DFT (r2SCAN) gives Zr3GeN (Cmcm) (face: (0 1 0)) a minimum surface energy among terminations of the (010) plane of 2.01 J/m2 and an electron work function ϕ of the (010) facet in its energetically favoured termination of 4.62 eV.

DFT (r2SCAN) gives Mn₁₃Fe₃ (No. 38) (face: (0 1 0)) a minimum surface energy among terminations of the (010) plane of 1.60 J/m2 and an electron work function ϕ of the (010) facet in its energetically favoured termination of 4.47 eV.

r2SCAN+rVV10 predicts that Sr₂MgSb₂ (No. 36) (face: (0 1 0)) has a minimum surface energy among terminations of the (010) plane of 0.75 J/m2.

DFT (r2SCAN) gives Hf₃ZnN (No. 63) (face: (0 1 0)) a minimum surface energy among terminations of the (010) plane of 1.98 J/m2 and an electron work function ϕ of the (010) facet in its energetically favoured termination of 4.10 eV.